Calculated properties

Task: estimate the AK13 result for Ba3 O1 Se4 Si1 (space group R3m).
Answer: effective mass of electrons 0.80 m_e

Task: estimate the SCAN result for As4 Li4 Mg1 Zn3 (space group P4̄3m).
Answer: effective mass of electrons 0.10 m_e

Task: estimate the MVS result for Cs1 O1 Rb1 (space group F4̄3m).
Answer: effective mass of electrons 0.38 m_e

Q: What does r²SCAN give for Cl5 F1 Pb2 (space group I4mm)?
A: The effective mass of electrons is 0.39 m_e.

Task: estimate the LDA result for Al4 Ge1 O10 Ti1 (space group Amm2).
Answer: effective mass of electrons 3.99 m_e

Q: What does TASK give for ZrSi2C3 (space group Imm2)?
A: The effective mass of electrons is 0.34 m_e.

Task: estimate the GGA-PBEsol result for Al1 Au1 Ba2 O4 (space group P4/mmm) (remark: doubtful).
Answer: effective mass of electrons 1.05 m_e

Task: estimate the r²SCAN result for Bi1 Li1 Sr1 (space group P4/nmm) (remark: doubtful).
Answer: effective mass of electrons 0.20 m_e

Task: estimate the LDA result for Mg1 Te5 Zn4 (space group I4̄).
Answer: effective mass of electrons 0.09 m_e

Task: estimate the BEEF-vdW result for Bi1 Mg1 P1 Si1 (space group I2₁2₁2₁) (remark: doubtful: the gap is so narrow that the bands may be inverted).
Answer: effective mass of electrons 0.07 m_e

Task: estimate the GGA-PBEsol result for MgZn2STeSe (space group C2).
Answer: effective mass of electrons 0.13 m_e

Q: What does HLE16 give for Ca1 Cu2 Si1 Te4 (space group I4̄2m)?
A: The effective mass of electrons is 0.89 m_e.

Task: estimate the r²SCAN+rVV10 result for Ba1 O8 Ta2 Ti1 (space group P3̄m1).
Answer: effective mass of electrons 1.41 m_e

Q: What does r²SCAN give for GeSSe (space group I212121)?
A: The effective mass of electrons is 0.71 m_e.

Task: estimate the GGA-PBEsol result for Ga3 O7 V1 (space group R3m) (remark: doubtful).
Answer: effective mass of electrons 4.97 m_e

Task: estimate the r²SCAN result for Sc2YN3 (space group Cmcm).
Answer: effective mass of electrons 0.23 m_e